Computed values

When tetragonal Ca2MgPd3Sn4 intermetallic (No. 115) is calculated with r2SCAN, the imaginary part of the interband dielectric function at 3 eV is 7.6 and the imaginary part of the interband dielectric function at 5 eV is 5.9.
We ran r2SCAN on hexagonal LaIr intermetallic (No. 194) and found that its imaginary part of the interband dielectric function at 0.5 eV is 46, its imaginary part of the interband dielectric function at 0.75 eV is 43, its imaginary part of the interband dielectric function at 1 eV is 24, its imaginary part of the interband dielectric function at 1.25 eV is 18, its imaginary part of the interband dielectric function at 1.5 eV is 11 and its imaginary part of the interband dielectric function at 2 eV is 11.
When tetragonal Ca3LaZn4 intermetallic (No. 123) is calculated with r2SCAN, the imaginary part of the interband dielectric function at 0.5 eV is 97, the imaginary part of the interband dielectric function at 0.75 eV is 55, the imaginary part of the interband dielectric function at 1 eV is 24, the imaginary part of the interband dielectric function at 1.25 eV is 15, the imaginary part of the interband dielectric function at 1.5 eV is 15 and the imaginary part of the interband dielectric function at 2 eV is 12.
We ran r2SCAN on cubic Sr4Pd intermetallic (No. 221) and found that its imaginary part of the interband dielectric function at 0.5 eV is 44, its imaginary part of the interband dielectric function at 0.75 eV is 33, its imaginary part of the interband dielectric function at 1 eV is 31, its imaginary part of the interband dielectric function at 1.25 eV is 22, its imaginary part of the interband dielectric function at 1.5 eV is 13 and its imaginary part of the interband dielectric function at 2 eV is 4.4.
When ScRu3Sn2 (P-3m1) is calculated with r2SCAN, the imaginary part of the interband dielectric function at 0.5 eV is 41, the imaginary part of the interband dielectric function at 0.75 eV is 22, the imaginary part of the interband dielectric function at 1 eV is 16, the imaginary part of the interband dielectric function at 1.25 eV is 15, the imaginary part of the interband dielectric function at 1.5 eV is 16 and the imaginary part of the interband dielectric function at 2 eV is 18.
When Ba2Ga3Al4Ge (P-4m2) is calculated with r2SCAN, the imaginary part of the interband dielectric function at 0.5 eV is 34, the imaginary part of the interband dielectric function at 0.75 eV is 22, the imaginary part of the interband dielectric function at 1 eV is 22, the imaginary part of the interband dielectric function at 1.25 eV is 19, the imaginary part of the interband dielectric function at 1.5 eV is 22 and the imaginary part of the interband dielectric function at 2 eV is 28.
When Ca8Pt3Au2 (Cmmm) is calculated with r2SCAN, the imaginary part of the interband dielectric function at 0.5 eV is 52, the imaginary part of the interband dielectric function at 0.75 eV is 44, the imaginary part of the interband dielectric function at 1 eV is 38, the imaginary part of the interband dielectric function at 1.25 eV is 29, the imaginary part of the interband dielectric function at 1.5 eV is 23 and the imaginary part of the interband dielectric function at 2 eV is 8.4.
We ran r2SCAN on tetragonal YPd9Sn2 intermetallic (No. 123) and found that its imaginary part of the interband dielectric function at 0.5 eV is 36, its imaginary part of the interband dielectric function at 0.75 eV is 42, its imaginary part of the interband dielectric function at 1 eV is 40, its imaginary part of the interband dielectric function at 1.25 eV is 41, its imaginary part of the interband dielectric function at 1.5 eV is 39 and its imaginary part of the interband dielectric function at 2 eV is 26.
When Pd8Sn2Sb (C2/m) is calculated with r2SCAN, the imaginary part of the interband dielectric function at 0.5 eV is 62, the imaginary part of the interband dielectric function at 0.75 eV is 38, the imaginary part of the interband dielectric function at 1 eV is 29, the imaginary part of the interband dielectric function at 1.25 eV is 19, the imaginary part of the interband dielectric function at 1.5 eV is 15 and the imaginary part of the interband dielectric function at 2 eV is 13.
When monoclinic ThTe2Cl2 (No. 12) is calculated with r²SCAN+rVV10, the imaginary part of the interband dielectric function at 0.5 eV is 0.06, the imaginary part of the interband dielectric function at 0.75 eV is 0.09, the imaginary part of the interband dielectric function at 1 eV is 6.6, the imaginary part of the interband dielectric function at 1.25 eV is 15, the imaginary part of the interband dielectric function at 1.5 eV is 6.0 and the imaginary part of the interband dielectric function at 2 eV is 3.2.
We ran r2SCAN on monoclinic MgPd2Ag6 intermetallic (No. 12) and found that its imaginary part of the interband dielectric function at 0.5 eV is 69, its imaginary part of the interband dielectric function at 0.75 eV is 33, its imaginary part of the interband dielectric function at 1 eV is 12, its imaginary part of the interband dielectric function at 1.25 eV is 6.0, its imaginary part of the interband dielectric function at 1.5 eV is 4.4 and its imaginary part of the interband dielectric function at 2 eV is 5.7.
We ran r2SCAN on monoclinic Pd4Cu2Au5 intermetallic (No. 12) and found that its imaginary part of the interband dielectric function at 3 eV is 11 and its imaginary part of the interband dielectric function at 5 eV is 5.3.
We ran r2SCAN on tetragonal bismuth indium tantalum oxide (BiInTaO6) (No. 102) and found that its imaginary part of the interband dielectric function at 3 eV is 1.2 and its imaginary part of the interband dielectric function at 5 eV is 1.4.
When monoclinic AgZn4Al5 intermetallic (No. 12) is calculated with r2SCAN, the imaginary part of the interband dielectric function at 3 eV is 11 and the imaginary part of the interband dielectric function at 5 eV is 1.7.
When cubic FeCoNiGa intermetallic (No. 216) is calculated with r2SCAN, the imaginary part of the interband dielectric function at 3 eV is 11 and the imaginary part of the interband dielectric function at 5 eV is 6.6.
When SrMg2Cu2Ge2 (R-3m) is calculated with r2SCAN, the imaginary part of the interband dielectric function at 3 eV is 23 and the imaginary part of the interband dielectric function at 5 eV is 7.2.
We ran r2SCAN on tetragonal titanium molybdenum silicide (Ti2MoSi2) (No. 127) and found that its imaginary part of the interband dielectric function at 0.5 eV is 70, its imaginary part of the interband dielectric function at 0.75 eV is 48, its imaginary part of the interband dielectric function at 1 eV is 41, its imaginary part of the interband dielectric function at 1.25 eV is 31, its imaginary part of the interband dielectric function at 1.5 eV is 24 and its imaginary part of the interband dielectric function at 2 eV is 21.
When tetragonal lanthanum palladium gold germanide (LaPdAuGe2) (No. 129) is calculated with r2SCAN, the imaginary part of the interband dielectric function at 0.5 eV is 40, the imaginary part of the interband dielectric function at 0.75 eV is 32, the imaginary part of the interband dielectric function at 1 eV is 25, the imaginary part of the interband dielectric function at 1.25 eV is 16, the imaginary part of the interband dielectric function at 1.5 eV is 15 and the imaginary part of the interband dielectric function at 2 eV is 15.
We ran r2SCAN on tetragonal CaGaSn2 intermetallic (No. 139) and found that its imaginary part of the interband dielectric function at 0.5 eV is 72, its imaginary part of the interband dielectric function at 0.75 eV is 32, its imaginary part of the interband dielectric function at 1 eV is 26, its imaginary part of the interband dielectric function at 1.25 eV is 29, its imaginary part of the interband dielectric function at 1.5 eV is 35 and its imaginary part of the interband dielectric function at 2 eV is 39.
We ran r2SCAN on orthorhombic MgCuIn2 intermetallic (No. 63) and found that its imaginary part of the interband dielectric function at 3 eV is 12 and its imaginary part of the interband dielectric function at 5 eV is 3.0.
When orthorhombic ZrTi2 intermetallic (No. 63) is calculated with r2SCAN, the imaginary part of the interband dielectric function at 0.5 eV is 52, the imaginary part of the interband dielectric function at 0.75 eV is 58, the imaginary part of the interband dielectric function at 1 eV is 50, the imaginary part of the interband dielectric function at 1.25 eV is 38, the imaginary part of the interband dielectric function at 1.5 eV is 34 and the imaginary part of the interband dielectric function at 2 eV is 30.
We ran r2SCAN on tetragonal HfCuGa5 intermetallic (No. 123) and found that its imaginary part of the interband dielectric function at 0.5 eV is 82, its imaginary part of the interband dielectric function at 0.75 eV is 63, its imaginary part of the interband dielectric function at 1 eV is 57, its imaginary part of the interband dielectric function at 1.25 eV is 38, its imaginary part of the interband dielectric function at 1.5 eV is 31 and its imaginary part of the interband dielectric function at 2 eV is 27.
When LaAu9In2 (R-3m) is calculated with r2SCAN, the imaginary part of the interband dielectric function at 0.5 eV is 136, the imaginary part of the interband dielectric function at 0.75 eV is 66, the imaginary part of the interband dielectric function at 1 eV is 36, the imaginary part of the interband dielectric function at 1.25 eV is 25, the imaginary part of the interband dielectric function at 1.5 eV is 20 and the imaginary part of the interband dielectric function at 2 eV is 13.
We ran r2SCAN on rhombohedral SrMg2Au4Al intermetallic (No. 166) and found that its imaginary part of the interband dielectric function at 3 eV is 7.7 and its imaginary part of the interband dielectric function at 5 eV is 3.2.